Simulation summary

1. gaseous IrH(PF3)4⁺, doublet, cation of: hydridotetrakis(trifluorophosphine)iridium: ωB97X-D3(BJ) stockholder (Hirshfeld) charge on Ir -0.10 e, stockholder (Hirshfeld) charge on H -0.01 e, least positive Hirshfeld charge on one trifluorophosphine ligand 0.25 e, most positive Hirshfeld charge on one trifluorophosphine ligand 0.29 e, net Hirshfeld spin population at the Ir site 0.61, net Hirshfeld spin population at the H site 0.01
2. gaseous IrCp(cod)⁻, doublet, anion of: (1,5-cyclooctadiene)(cyclopentadienyl)iridium: ωB97X-D3(BJ) (remark: the ion is at best metastable) stockholder (Hirshfeld) charge on Ir 0.17 e, q$_{Hirshfeld}$(Cp) -0.54 e, Hirshfeld charge on the 1,5-cyclooctadiene ligand -0.64 e, net Hirshfeld spin population at the Ir site 0.58, Hirshfeld spin density on the cyclopentadienyl ligand 0.25, Hirshfeld spin population on the 1,5-cyclooctadiene ligand 0.17
3. gaseous Ir(Me-amd)(C2H4), name: (N,N'-dimethylacetamidinato)(ethylene)iridium: ωB97X-D3(BJ) stockholder (Hirshfeld) charge on Ir 0.12 e, Hirshfeld charge on the N,N'-dimethylacetamidinato ligand 0.02 e, ethylene ligand charge (Hirshfeld) -0.14 e
4. gaseous Ir(C5Me5)(cod), name: (1,5-cyclooctadiene)(pentamethylcyclopentadienyl)iridium: ωB97X-D3(BJ) stockholder (Hirshfeld) charge on Ir 0.19 e, Hirshfeld charge on the pentamethylcyclopentadienyl ligand 0.05 e, Hirshfeld charge on the 1,5-cyclooctadiene ligand -0.24 e
5. gaseous Ir(iPr-amd)(CO), name: carbonyl(N,N'-diisopropylacetamidinato)iridium: ωB97X-D3(BJ) stockholder (Hirshfeld) charge on Ir 0.06 e, Hirshfeld charge on the N,N'-diisopropylacetamidinato ligand 0.05 e, q$_{Hirshfeld}$(CO) -0.11 e
6. gaseous IrH2⁺, triplet, cation of: iridium dihydride: ωB97X-D3(BJ) stockholder (Hirshfeld) charge on Ir 0.82 e, q$_{Hirshfeld}$ per H atom 0.09 e, net Hirshfeld spin population at the Ir site 1.97, Hirshfeld N$_{α}$ − N$_{β}$ for each H atom 0.01
7. gaseous IrF6⁻, triplet, anion of: iridium hexafluoride: ωB97X-D3(BJ) stockholder (Hirshfeld) charge on Ir 0.62 e, lowest F Hirshfeld atomic charge -0.29 e, Hirshfeld charge of the most positive fluorine atom -0.23 e, net Hirshfeld spin population at the Ir site 1.40, lowest Hirshfeld spin population (N$_{α}$ − N$_{β}$) on one F atom 0.07, highest fluorine atomic spin population (Hirshfeld) 0.15
8. gaseous Ir(MeCp)2⁺, singlet, cation of: bis(methylcyclopentadienyl)iridium: ωB97X-D3(BJ) stockholder (Hirshfeld) charge on Ir 0.26 e, Hirshfeld charge on each methylcyclopentadienyl ligand 0.37 e
9. gaseous IrH(CO)2⁺, doublet, cation of: dicarbonylhydridoiridium: ωB97X-D3(BJ) stockholder (Hirshfeld) charge on Ir 0.46 e, stockholder (Hirshfeld) charge on H 0.06 e, Hirshfeld charge per carbonyl ligand 0.24 e, net Hirshfeld spin population at the Ir site 0.98, net Hirshfeld spin population at the H site 0.00, Hirshfeld spin population ρ$_{s}$ of each carbonyl 0.01
10. gaseous IrO2Cl2, name: dichlorodioxoiridium: ωB97X-D3(BJ) stockholder (Hirshfeld) charge on Ir 0.62 e, q$_{Hirshfeld}$ per O atom -0.21 e, q$_{Hirshfeld}$ per Cl atom -0.10 e, net Hirshfeld spin population at the Ir site 0.35, Hirshfeld N$_{α}$ − N$_{β}$ for each O atom 0.35, Hirshfeld N$_{α}$ − N$_{β}$ for each Cl atom -0.03
11. gaseous IrMeCl⁺, triplet, cation of: chloro(methyl)iridium: ωB97X-D3(BJ) stockholder (Hirshfeld) charge on Ir 0.68 e, Hirshfeld fragment charge of the CH3 ligand 0.21 e, stockholder (Hirshfeld) charge on Cl 0.11 e, net Hirshfeld spin population at the Ir site 1.69, spin population on the CH₃ ligand from Hirshfeld analysis 0.04, net Hirshfeld spin population at the Cl site 0.27
12. gaseous Ir(O)H2, name: dihydridooxoiridium: ωB97X-D3(BJ) stockholder (Hirshfeld) charge on Ir 0.30 e, stockholder (Hirshfeld) charge on O -0.24 e, q$_{Hirshfeld}$ per H atom -0.03 e, net Hirshfeld spin population at the Ir site 0.64, net Hirshfeld spin population at the O site 0.36, Hirshfeld N$_{α}$ − N$_{β}$ for each H atom 0.00
13. gaseous Ir(Me-amd)(C2H4)⁺, doublet, cation of: (N,N'-dimethylacetamidinato)(ethylene)iridium: ωB97X-D3(BJ) stockholder (Hirshfeld) charge on Ir 0.39 e, Hirshfeld charge on the N,N'-dimethylacetamidinato ligand 0.48 e, ethylene ligand charge (Hirshfeld) 0.13 e, net Hirshfeld spin population at the Ir site 0.67, Hirshfeld spin population on the N,N'-dimethylacetamidinato ligand 0.33, Hirshfeld spin population on the ethylene ligand 0.00
14. gaseous IrCp(CO)(NMe3)⁺, doublet, cation of: carbonyl(cyclopentadienyl)(trimethylamine)iridium: ωB97X-D3(BJ) stockholder (Hirshfeld) charge on Ir 0.20 e, q$_{Hirshfeld}$(Cp) 0.32 e, q$_{Hirshfeld}$(CO) 0.07 e, Hirshfeld charge on the trimethylamine ligand 0.41 e, net Hirshfeld spin population at the Ir site 0.57, Hirshfeld spin density on the cyclopentadienyl ligand 0.27
15. gaseous Ir(EtCp)(C2H4)2⁺, doublet, cation of: (ethylcyclopentadienyl)bis(ethylene)iridium: ωB97X-D3(BJ) stockholder (Hirshfeld) charge on Ir 0.29 e, stockholder (Hirshfeld) charge on the ethylcyclopentadienyl ligand 0.43 e, least positive Hirshfeld charge on one ethylene ligand 0.13 e, most positive Hirshfeld charge on one ethylene ligand 0.15 e, net Hirshfeld spin population at the Ir site 0.48, Hirshfeld spin population on the ethylcyclopentadienyl ligand 0.27
16. gaseous Ir(SiH3)(CO)4⁻, doublet, anion of: tetracarbonyl(silyl)iridium: ωB97X-D3(BJ) stockholder (Hirshfeld) charge on Ir -0.07 e, summed Hirshfeld charge of the atoms in the silyl ligand -0.23 e, Hirshfeld q$_{min}$(CO ligand) -0.31 e, highest q$_{Hirshfeld}$ among the carbonyl ligands -0.12 e, net Hirshfeld spin population at the Ir site 0.16, Hirshfeld spin on the silyl ligand 0.07
17. gaseous IrCl2Br2⁺, singlet, cation of: dibromodichloroiridium: ωB97X-D3(BJ) stockholder (Hirshfeld) charge on Ir 0.44 e, q$_{Hirshfeld}$ per Cl atom 0.10 e, q$_{Hirshfeld}$ per Br atom 0.18 e
18. gaseous Ir(thd)(CO), name: carbonyl(2,2,6,6-tetramethyl-3,5-heptanedionato)iridium: ωB97X-D3(BJ) stockholder (Hirshfeld) charge on Ir 0.11 e, Hirshfeld charge on the 2,2,6,6-tetramethyl-3,5-heptanedionato ligand -0.04 e, q$_{Hirshfeld}$(CO) -0.07 e
19. gaseous IrCp(CO)(N2), name: carbonyl(cyclopentadienyl)(dinitrogen)iridium: ωB97X-D3(BJ) stockholder (Hirshfeld) charge on Ir 0.04 e, q$_{Hirshfeld}$(Cp) 0.03 e, q$_{Hirshfeld}$(CO) -0.08 e, Hirshfeld charge on the dinitrogen ligand 0.00 e
20. gaseous Ir(C5Me5)⁻, quartet, anion of: (pentamethylcyclopentadienyl)iridium: ωB97X-D3(BJ) stockholder (Hirshfeld) charge on Ir -0.40 e, Hirshfeld charge on the pentamethylcyclopentadienyl ligand -0.59 e, net Hirshfeld spin population at the Ir site 2.48, Hirshfeld spin population on the pentamethylcyclopentadienyl ligand 0.51
21. gaseous IrCl(CO)3, name: tricarbonylchloroiridium: ωB97X-D3(BJ) stockholder (Hirshfeld) charge on Ir 0.03 e, stockholder (Hirshfeld) charge on Cl -0.27 e, Hirshfeld q$_{min}$(CO ligand) 0.00 e, highest q$_{Hirshfeld}$ among the carbonyl ligands 0.12 e
22. gaseous IrH(PF3)4⁻, doublet, anion of: hydridotetrakis(trifluorophosphine)iridium: ωB97X-D3(BJ) stockholder (Hirshfeld) charge on Ir -0.26 e, stockholder (Hirshfeld) charge on H -0.06 e, least positive Hirshfeld charge on one trifluorophosphine ligand -0.44 e, most positive Hirshfeld charge on one trifluorophosphine ligand -0.08 e, net Hirshfeld spin population at the Ir site 0.07, net Hirshfeld spin population at the H site 0.02
23. gaseous Ir(O2CH), name: (formato)iridium: ωB97X-D3(BJ) (remark: a ground state's spin is unsure) stockholder (Hirshfeld) charge on Ir 0.24 e, Hirshfeld charge on the formato ligand -0.24 e, net Hirshfeld spin population at the Ir site 1.85, Hirshfeld spin population on the formato ligand 0.15
24. gaseous Ir(acac), name: (acetylacetonato)iridium: ωB97X-D3(BJ) stockholder (Hirshfeld) charge on Ir 0.05 e, net charge on the acac moiety from Hirshfeld population analysis -0.05 e
25. gaseous IrMeCl2⁺, quartet, cation of: dichloro(methyl)iridium: ωB97X-D3(BJ) (remark: a ground state's spin is unsure) stockholder (Hirshfeld) charge on Ir 0.63 e, Hirshfeld fragment charge of the CH3 ligand 0.20 e, q$_{Hirshfeld}$ per Cl atom 0.09 e, net Hirshfeld spin population at the Ir site 2.11, spin population on the CH₃ ligand from Hirshfeld analysis 0.03, Hirshfeld N$_{α}$ − N$_{β}$ for each Cl atom 0.43
26. gaseous IrS3⁺, singlet, rearranged, cation of: iridium trisulfide: ωB97X-D3(BJ) (remark: lacks the spin-orbit correction) stockholder (Hirshfeld) charge on Ir 0.31 e, lowest S Hirshfeld atomic charge 0.20 e, Hirshfeld charge of the most positive sulfur atom 0.27 e
27. gaseous IrCp(CO)(py)⁻, doublet, anion of: carbonyl(cyclopentadienyl)(pyridine)iridium: ωB97X-D3(BJ) stockholder (Hirshfeld) charge on Ir 0.08 e, q$_{Hirshfeld}$(Cp) -0.30 e, q$_{Hirshfeld}$(CO) -0.24 e, Hirshfeld charge on the pyridine ligand -0.54 e, net Hirshfeld spin population at the Ir site 0.01, Hirshfeld spin density on the cyclopentadienyl ligand 0.01
28. gaseous Ir(chd)⁺, singlet, cation of: (1,3-cyclohexadiene)iridium: ωB97X-D3(BJ) stockholder (Hirshfeld) charge on Ir 0.48 e, Hirshfeld charge on the 1,3-cyclohexadiene ligand 0.52 e
29. gaseous IrHCl3⁺, singlet, cation of: trichlorohydridoiridium: ωB97X-D3(BJ) stockholder (Hirshfeld) charge on Ir 0.49 e, stockholder (Hirshfeld) charge on H 0.10 e, q$_{Hirshfeld}$ per Cl atom 0.14 e
30. gaseous IrO4, name: iridium tetroxide: ωB97X-D3(BJ) stockholder (Hirshfeld) charge on Ir 0.93 e, q$_{Hirshfeld}$ per O atom -0.23 e, net Hirshfeld spin population at the Ir site 0.40, Hirshfeld N$_{α}$ − N$_{β}$ for each O atom 0.15
31. gaseous IrClBr⁺, quintet, cation of: bromochloroiridium: ωB97X-D3(BJ) (remark: a ground state's spin is unsure) stockholder (Hirshfeld) charge on Ir 0.72 e, stockholder (Hirshfeld) charge on Cl 0.08 e, stockholder (Hirshfeld) charge on Br 0.20 e, net Hirshfeld spin population at the Ir site 2.93, net Hirshfeld spin population at the Cl site 0.48, net Hirshfeld spin population at the Br site 0.59
32. gaseous Ir(MeCp)(C2H4)⁻, doublet, anion of: (ethylene)(methylcyclopentadienyl)iridium: ωB97X-D3(BJ) stockholder (Hirshfeld) charge on Ir -0.02 e, MeCp Hirshfeld charge -0.51 e, ethylene ligand charge (Hirshfeld) -0.47 e, net Hirshfeld spin population at the Ir site 0.74, methylcyclopentadienyl Hirshfeld spin population 0.19, Hirshfeld spin population on the ethylene ligand 0.07